Calculated properties

- zinc-blende AlP (space group F-43m), Sb on Al's site, neutral: r²SCAN on-site force constant of Sb (in any direction) 9.0 eV/Å²
- MgO (space group Fm-3m, #225), antimony-on-magnesium substitution, q = +3: PBEsol on-site force constant of Sb (in any direction) 40.4 eV/Å²
- zinc-blende GaSb (space group F-43m, #216): PBEsol (remark: the host's gap nearly or wholly closes in this functional) on-site force constant of Sb (in any direction) 9.0 eV/Å²
- argutite (GeO2), antimony-on-germanium substitution, q = +1: PBEsol on-site force constant of Sb (softest direction) 31.7 eV/Å², on-site force constant of Sb (intermediate direction) 36.9 eV/Å², on-site force constant of Sb (stiffest direction) 51.9 eV/Å²
- AlSb (space group F-43m, #216): HSE06 on-site force constant of Sb (in any direction) 9.5 eV/Å²